Simulation summary

PtCoGe [P3m1], (11-20) surface, 6.1 Å film by HSE12s (remark: doubtful: it includes the strain energy of another functional's geometry) -> γ_surf 0.58 J/m^2
(001) TaPt2 surface [I4/mmm], 16.8 Å thick film by GGA-PBEsol -> γ_surf 2.55 J/m^2
(001) CsI4 surface [P21/c], 5.1 Å thick film by r²SCAN -> γ_surf 0.07 J/m^2
(100) CoPTe surface [P21/c], 11.5 Å thick film by GGA-PBEsol -> γ_surf 0.43 J/m^2
(001) ScGa2AlO6 surface [C2/c], 10.3 Å thick film by r²SCAN -> γ_surf 1.54 J/m^2
(11-20) AuAlS2 surface [R-3m], 12.3 Å thick film by PET-OMat-S+D3(BJ) (machine-learned potential) -> γ_surf 0.77 J/m^2
MgZn2F6 [P-31m], (10-10) surface, 8.8 Å film by r²SCAN -> γ_surf 0.85 J/m^2
(010) GeS2 surface [Fdd2], 20.7 Å thick film by optB88-vdW (remark: doubtful: it includes the strain energy of another functional's geometry) -> γ_surf 0.35 J/m^2
HfZr2 [P6/mmm], (11-20) surface, 9.9 Å film by BLYP (remark: doubtful: it includes the strain energy of another functional's geometry) -> γ_surf 1.32 J/m^2
SrLaAuGe [F-43m], (110) surface, 10.6 Å film by GGA-PBEsol -> γ_surf 0.71 J/m^2
(101) PtAl4Ge surface [P4/mmm], 3.4 Å thick film by LDA (remark: doubtful: it includes the strain energy of another functional's geometry) -> γ_surf 1.07 J/m^2
CaMnFeGe2 [I-4m2], (100) surface, 5.8 Å film by HSE (remark: doubtful: it includes the strain energy of another functional's geometry) -> γ_surf 1.23 J/m^2
(110) MgHfPt2Bi2 surface [I-42d], 4.6 Å thick film by r²SCAN (remark: doubtful: it includes the strain energy of another functional's geometry) -> γ_surf 0.97 J/m^2
Ba2PN3 [Cmcm], (110) surface, 16.4 Å film by r²SCAN -> γ_surf 0.83 J/m^2
Mg2InBi [Pmmn], (100) surface, 13.3 Å film by HSE (remark: doubtful: it includes the strain energy of another functional's geometry) -> γ_surf 0.31 J/m^2
CsBr3 [R-3m], (11-20) surface, 16.0 Å film by r²SCAN -> γ_surf 0.09 J/m^2
(001) YZr5Zn6 surface [Immm], 21.2 Å thick film by PET-MAD-S 1.6 (machine-learned potential) -> γ_surf 1.84 J/m^2
(0001) TiZn3 surface [P63/mmc], 10.7 Å thick film by HSE (remark: doubtful: it includes the strain energy of another functional's geometry) -> γ_surf 1.51 J/m^2
Li3ClI2 [Imm2], (100) surface, 6.4 Å film by HSE -> γ_surf 0.14 J/m^2
(110) Ta2SnO6 surface [C2/m], 14.1 Å thick film by r2SCAN+rVV10 (remark: doubtful: it includes the strain energy of another functional's geometry) -> γ_surf 0.67 J/m^2
(11-20) BaPtZnIn surface [R3m], 9.0 Å thick film by vdW-DF-cx (remark: doubtful: it includes the strain energy of another functional's geometry) -> γ_surf 0.86 J/m^2
(010) Hf3Mo2Pd surface [Cmmm], 13.7 Å thick film by r²SCAN -> γ_surf 2.61 J/m^2
(100) Sc2Mn2CSi2 surface [I4/mmm], 5.7 Å thick film by PET-OMat-S (machine-learned potential) -> γ_surf 1.64 J/m^2
(100) TiRh2Al surface [I4/mmm], 8.2 Å thick film by r2SCAN+rVV10 -> γ_surf 2.62 J/m^2
(100) Ag2CuSnSe4 surface [I-4], 11.7 Å thick film by GGA-PBEsol -> γ_surf 0.49 J/m^2
(10-10) Ba2CuZn surface [P63/mmc], 11.6 Å thick film by HSE (remark: doubtful: it includes the strain energy of another functional's geometry) -> γ_surf 0.53 J/m^2
(010) Ge5S2Se2Te surface [Cm], 7.8 Å thick film by GGA-PBEsol -> γ_surf 0.29 J/m^2
Nb6Mo5Co [Immm], (001) surface, 20.2 Å film by PET-OMat-S (machine-learned potential) -> γ_surf 2.61 J/m^2
(001) Rh2Pt5 surface [C2/m], 12.2 Å thick film by r²SCAN -> γ_surf 2.22 J/m^2
(11-20) CaCoNi2Ga4 surface [R-3m], 10.0 Å thick film by AM05 (remark: doubtful: it includes the strain energy of another functional's geometry) -> γ_surf 1.45 J/m^2
(11-20) CdAlAsSe surface [R3m], 4.1 Å thick film by PBEsol+D3(BJ) (remark: doubtful: it includes the strain energy of another functional's geometry) -> γ_surf 0.65 J/m^2
(100) Zr2Ta2WC5 surface [C2/m], 13.8 Å thick film by HSE (remark: doubtful: it includes the strain energy of another functional's geometry) -> γ_surf 3.37 J/m^2